DFT results

Calculations on CsCoNpSe3 (space group Cmcm) with r2SCAN+rVV10 yield a n(Cs 5p) per atom summed over filled states of 6.0, a band center ε_5p − E_VBM of occupied Cs states of -8.71 eV, a n(Co 3d) per atom summed over filled states of 7.6, a band center ε_3d − E_VBM of occupied Co states of -2.05 eV, a n(Np 6d) per atom summed over filled states of 2.4 and a n(Np 5f) per atom summed over filled states of 4.0.

With r2SCAN meta-GGA, we obtain for EuSeO₃ (space group Pnma) a n(Eu 5d) per atom summed over filled states of 0.8, a band center ε_5d − E_VBM of occupied Eu states of -6.59 eV, a n(Eu 4f) per atom summed over filled states of 6.9, a band center ε_4f − E_VBM of occupied Eu states of -0.18 eV, a n(Se 4p) per atom summed over filled states of 2.1 and a band center ε_4p − E_VBM of occupied Se states of -8.49 eV.